## Li5Ga4 [P-3m1, No. 164]
SCAN+rVV10 results
calculated energy band gap: 0.00 eV

## TiAgF6 [P-1, No. 2], +0.5% (001) biaxial strain
DFT (PBEsol) results
calculated energy band gap: 0.21 eV

## ZrReS4 [Cm, No. 8]
DFT (LDA) results
calculated energy band gap: 0.00 eV

## Na2OsZnC6N6 [Fm-3m, No. 225]
hybrid DFT (HSE06) results
calculated energy band gap: 3.44 eV